Compound	Symmetry	Method	Remark	Mixing enthalpy with respect to P4/mbm Zr<sub>2</sub>Ni<sub>2</sub>Ag and P4/mbm Zr<sub>2</sub>Ni<sub>2</sub>Li [meV/atom]
Zr4Ni4LiAg	P4/m	r2SCAN+rVV10	doubtful: it includes the strain energy of another functional's geometry	-4.488